Calculated properties

Formula	Space group	Case	Functional	Remark	Result
Sn2GeSi3N8	#6	under biaxial strain of +3.6% in the (001) plane	SevenNet-l3i5 (machine-learned potential)	-	average volume per atom 13.4 Å3/atom
scandium indium nitride Sc2InN3	#71	-	SevenNet-0+D3(BJ) (machine-learned potential)	without LO-TO splitting	highest optical phonon frequency at Γ 564 cm⁻¹
potassium sodium bismuth fluoride K2NaBiF6	#123	-	DFT (PBEsol)	-	calculated energy band gap 3.24 eV
GeC5	P3m1	on the lattice of SiC5	rSCAN	-	calculated direct band gap 2.955 eV
hafnium zirconium sulfide Hf2ZrS6	-	2D form, under an in-plane biaxial strain of -1%	HSE06@PBE	-	ionisation energy 6.78 eV
tantalum tungsten oxide TaWO4	#31	-	DFT-LDA	-	calculated energy band gap 0.00 eV
ZnCdSSe	#160	-	Stillinger-Weber (force field)	-	average volume per atom 23.6 Å3/atom
NbMo	Cmmm	-	DFT (PBE)	-	average volume per atom 16.8 Å3/atom
Cr3NiAs4	P-3m1	-	DFT-LDA	-	N(E) within ~0.2 eV of E_F 0.733 states/eV per atom; spin polarisation near the Fermi level 16.69 %; maximum spin magnetic moment on a single atom 3.018 μ_B
HgGeN2	#187	-	PBE+D3(BJ)	-	average volume per atom 16.2 Å3/atom
molybdenum ditelluride	-	2D form, under an in-plane biaxial strain of +4%	HSE06 hybrid DFT	-	electron affinity (EA) 4.00 eV
D022 tantalum trialuminide	-	-	EAM (force field)	without LO-TO splitting	highest optical phonon frequency at Γ 277 cm⁻¹